DFT results

formula  case  method  remark  lg θ_eq for molecular adsorption at 250 °C, with no reactions considered
clean, unfunctionalized surface of amorphous HfO2  tricarbonyl(trimethylenemethane)ruthenium adsorbed, supercell area 1.19 nm², p_gas = 10 Pa  transition-state theory on rev-vdW-DF2//r²SCAN+rVV10  this method missed its lab check on desorption; one patch of a glass that a learned potential made; the adsorbed molecule has a nearly broken bond  -7.0
clean (111) surface of copper  H2 adsorbed on a full inhibitor layer of isopropanol (bound by iPrOH → C3H7O* + ½ H2; 3.4 per nm²), supercell area 1.48 nm², p_gas = 10 Pa  transition-state theory on rev-vdW-DF2//r²SCAN+rVV10  r2SCAN+rVV10 missed its lab check on layers' densities and losses  -8.5